First-principles data

r2SCAN+rVV10 gives trigonal HfTe$_6$TiZr (space group P3m1) (remark: without LO-TO splitting) a top zone-centre optical mode of 252 cm^-1.
DFT (PBEsol) predicts that rhombohedral Cd$_2$Pb$_3$SeTe$_4$ (space group R$\bar{3}$m) (remark: without LO-TO splitting) has a top zone-centre optical mode of 135 cm^-1.
DFT (PBEsol) gives triclinic O$_{12}$Pb$_5$Sn$_3$ (space group P1) (+1% biaxial strain in the (001) plane, other dimensions held) (remark: without LO-TO splitting) a top zone-centre optical mode of 590 cm^-1.
DFT (PBEsol) predicts that monoclinic CoRu$_3$ (space group C2/m) (remark: without LO-TO splitting) has a top zone-centre optical mode of 236 cm^-1.
PET-OMat-S (machine-learned potential) gives cubic AsLaPd (space group F$\bar{4}$3m) (remark: without LO-TO splitting) a top zone-centre optical mode of 145 cm^-1.
hybrid DFT (HSE06) gives hcp aluminum (+1.6% uniaxial strain along [0001]) (remark: without LO-TO splitting) a top zone-centre optical mode of 291 cm^-1.
EAM (force field) predicts that tetragonal AlCu$_2$Ti (space group P4/nmm) (remark: doubtful: it relaxed to a cell whose proportions differ from the given one's by over 8%; without LO-TO splitting) has a top zone-centre optical mode of 275 cm^-1.
DFT (r2SCAN) gives triclinic ordered Mg$_{0.5}$Zn$_{0.5}$Se$_{0.5}$S$_{0.5}$ (space group P1) (-2.4% biaxial strain in the (001) plane) (remark: without LO-TO splitting) a top zone-centre optical mode of 362 cm^-1.
MACE-MPA-0 (machine-learned potential) gives rhombohedral HfMgO$_6$Y$_2$ (space group R$\bar{3}$) (remark: without LO-TO splitting) a top zone-centre optical mode of 654 cm^-1.
DFT (PBEsol) predicts that monoclinic ordered Cd$_{0.2}$Hg$_{0.2}$Zn$_{0.6}$S$_{0.6}$Te$_{0.4}$ (space group Cm) (remark: without LO-TO splitting) has a top zone-centre optical mode of 313 cm^-1.
HSE06+D3(BJ) predicts that monoclinic C$_2$F$_6$S (space group P2$_1$/m) (at 4 GPa) (remark: without LO-TO splitting) has a top zone-centre optical mode of 1901 cm^-1.
Measurements on S (orthorhombic (rhombic), Fddd) find a highest zone-centre phonon of 473 cm⁻¹ (polycrystal, 300 K, Raman-active Ag internal mode, Raman scattering). rVV10 gives S (space group C2/m) (remark: without LO-TO splitting) a top zone-centre optical mode of 696 cm^-1.
DFT (r2SCAN) gives ZnCd2Se3 (space group P3m1) (-1% uniaxial strain along [0001]) (remark: without LO-TO splitting) a top zone-centre optical mode of 233 cm^-1.
DFT (PBEsol) gives YCa2SbO6 (space group R3) (remark: without LO-TO splitting) a top zone-centre optical mode of 702 cm^-1.
DFT (PBEsol) gives tetragonal BeTe$_2$Zn (space group P$\bar{4}$m2) (remark: without LO-TO splitting) a top zone-centre optical mode of 470 cm^-1.
MACE-MPA-0 (machine-learned potential) predicts that orthorhombic barium indate (remark: without LO-TO splitting) has a top zone-centre optical mode of 577 cm^-1.